Relaxed structures from a DFT study of La on In's site in In3AlAs4 (P-43m)

They can include metastable forms and reference structures, such as a clean host or a free molecule. Learned potentials proposed many of the starting structures, and made any amorphous part.

A periodic cell (Al6As24In17La), relaxed in r2SCAN+rVV10 with forces of up to 0.17 eV/Å left:
48
Lattice="-5.9727 -5.9727 5.9727 -5.9727 5.9727 5.9727 -5.9727 0 -11.9455" pbc="T T T"
As -10.517 -1.473 -7.393
As -7.504 1.177 -7.27
In -8.992 2.901 -5.951
Al -11.915 5.938 -5.999
In -8.989 -3.054 -5.945
Al -5.983 -0.118 -5.894
As -10.603 -4.556 -4.519
As -7.418 -1.523 -4.481
As -10.556 1.401 -4.509
As -4.563 1.409 -4.543
In -8.881 0.049 -2.996
In -2.993 -0.027 -3.013
In -11.961 2.985 -2.953
In -5.975 -2.972 -2.878
La -12.12 -2.732 -2.753
As -16.424 -1.444 -1.462
As -4.518 -1.414 -1.393
As -13.38 1.396 -1.429
As -7.331 1.468 -1.443
As -10.501 4.517 -1.416
As -10.281 -1.203 -1.188
Al -5.948 0.015 0.011
In -8.941 2.952 -0.013
In -8.902 -3.025 0.064
Al -11.9 0.09 0.088
As -13.389 -1.431 1.377
As -7.356 -1.433 1.449
As -4.509 1.437 1.43
As -7.401 4.553 1.384
As -10.507 1.513 1.515
In -11.94 -2.941 2.944
In -14.972 -0.018 2.945
In -5.937 3.051 2.923
In -5.969 -2.999 3.001
In -3.01 -0.097 2.952
In -8.928 0.01 2.961
As -7.367 1.501 4.443
As -7.39 -4.595 4.506
As -10.514 -1.407 4.488
As -13.403 1.391 4.533
In -8.992 -3.028 5.863
Al -11.946 -0.007 5.941
Al -5.969 0.072 5.859
In -8.932 2.956 5.948
As -7.514 -1.294 7.127
As -10.543 1.453 7.366
As -7.379 4.506 7.374
In -8.969 0.028 8.875

A periodic cell (Al6As24In17La, charge +1, atomic moments summing to 0.6 μB), relaxed in r2SCAN+rVV10 with forces of up to 0.13 eV/Å left:
48
Lattice="-5.9727 -5.9727 5.9727 -5.9727 5.9727 5.9727 -5.9727 0 -11.9455" pbc="T T T"
Al -5.974 0.001 -11.94
As -7.508 1.214 -7.349
In -9.027 -3.079 -5.954
Al -5.983 -0.099 -5.961
In -9.022 2.893 -5.984
As -7.4 -1.537 -4.552
As -4.584 1.403 -4.559
As -10.672 -4.48 -4.46
As -10.579 1.387 -4.523
In -8.832 0.072 -3.087
In -2.998 -0.032 -3.023
In -11.975 2.984 -2.96
In -5.966 -2.961 -2.895
La -12.002 -2.606 -2.539
As -13.403 1.38 -1.453
As -7.33 1.477 -1.458
As -10.499 4.517 -1.45
As -16.465 -1.426 -1.433
As -4.518 -1.416 -1.404
As -10.078 -1.028 -1.026
Al -5.955 0.012 -0.008
In -8.935 2.977 -0.037
In -8.855 -3.101 0.079
Al -11.961 0.137 0.116
As -13.401 -1.448 1.352
As -7.348 -1.431 1.45
As -4.548 1.439 1.429
As -7.402 4.545 1.392
As -10.482 1.516 1.493
In -11.926 -2.926 2.935
In -3.042 -0.097 2.923
In -15.002 -0.001 2.898
In -5.961 -3.033 2.993
In -8.928 0.003 2.969
In -5.958 3.037 2.955
As -7.41 -4.594 4.502
As -4.554 -1.479 4.535
As -10.503 -1.417 4.501
As -13.386 1.368 4.487
As -7.382 1.465 4.478
In -8.993 -3.046 5.884
Al -11.946 -0.021 5.937
Al -5.993 0.011 5.884
In -8.941 2.951 5.951
As -7.452 -1.421 7.22
As -10.531 1.424 7.357
As -7.395 4.503 7.374
In -8.978 -0.033 8.863
